First-principles data

Within r2SCAN+rVV10, Cd(0001) on a graphite-type C(0001) substrate is found to have an interface distance d$_{int}$ of 3.52 Å.
Within r2SCAN+rVV10, Li(110) on a ZrC(110) substrate is found to have an interface distance d$_{int}$ of 1.97 Å.
Ni(001) on a TiSi(210) substrate was studied in r2SCAN+rVV10, where its interface distance d$_{int}$ equals 1.47 Å.
Al(001) on a Si-terminated La$_{2}$SiO$_{5}$(010) substrate was studied in r2SCAN+rVV10, where its interface distance d$_{int}$ equals 1.70 Å.
Within r2SCAN+rVV10, Au(111) on an AlF$_{3}$(10$\bar{1}$0) substrate is found to have an interface distance d$_{int}$ of 2.84 Å.
Within r2SCAN+rVV10, Pd(001) on a HfSiO$_{4}$(100) substrate is found to have an interface distance d$_{int}$ of 1.80 Å.
Within r2SCAN+rVV10, CuZn(110) on O-ended PtCoO2(0001) (delafossite structure) is found to have an interface distance d$_{int}$ of 1.92 Å.
Within r2SCAN+rVV10, Au(001) on a Bi$_{2}$O$_{3}$(010) substrate is found to have an interface distance d$_{int}$ of 2.34 Å.
Pt(111) on a TaN-terminated tungsten carbide-type TaN(10$\bar{1}$1) substrate was studied in r2SCAN+rVV10, where its interface distance d$_{int}$ equals 2.17 Å.
Within r2SCAN+rVV10, Al$_{3}$Sc(111) on a TiB(210) substrate is found to have an interface distance d$_{int}$ of 1.82 Å.
Pd(111) on Pd2Si(11−21) (Fe2P structure) was studied in r2SCAN+rVV10, where its interface distance d$_{int}$ equals 1.81 Å.
NiAl(110) on a Mo$_{2}$N(101) substrate was studied in r2SCAN+rVV10, where its interface distance d$_{int}$ equals 1.63 Å.
Mo(110) on an AlN(11$\bar{2}$0) substrate was studied in r2SCAN+rVV10, where its interface distance d$_{int}$ equals 2.04 Å.
NiAl(110) on GeO2(100) (rutile structure) was studied in r2SCAN+rVV10, where its interface distance d$_{int}$ equals 1.42 Å.
Within r2SCAN+rVV10, TiAl(101) on a LiTaO$_{3}$(11$\bar{2}$0) substrate is found to have an interface distance d$_{int}$ of 2.00 Å.
Within r2SCAN+rVV10, Cr(110) on AlN(10−10) (wurtzite structure) is found to have an interface distance d$_{int}$ of 2.04 Å.
Re(0001) on a β-silicon nitride-type Si$_{3}$N$_{4}$(10$\bar{1}$0) substrate was studied in r2SCAN+rVV10, where its interface distance d$_{int}$ equals 2.04 Å.
CuAu(101) on Ti-ended PbTiO3(100) (tetragonal perovskite structure) was studied in r2SCAN+rVV10, where its interface distance d$_{int}$ equals 2.12 Å.
Ni(001) on RuSi(110) (caesium chloride structure) was studied in r2SCAN+rVV10, where its interface distance d$_{int}$ equals 1.78 Å.
Within r2SCAN+rVV10, Pt(111) on a Si-terminated Ti$_{3}$SiC$_{2}$(0001) substrate is found to have an interface distance d$_{int}$ of 1.69 Å.
Within r2SCAN+rVV10, Zr(0001) on a Sc$_{2}$O$_{3}$(110) substrate is found to have an interface distance d$_{int}$ of 1.32 Å.
Within r2SCAN+rVV10, Cu(111) on a rutile-type TiO$_{2}$(100) substrate is found to have an interface distance d$_{int}$ of 1.90 Å.
NiAl(110) on a MgO(001) substrate was studied in r2SCAN+rVV10, where its interface distance d$_{int}$ equals 2.58 Å.
Mo(110) on a NaF(110) substrate was studied in r2SCAN+rVV10, where its interface distance d$_{int}$ equals 2.42 Å.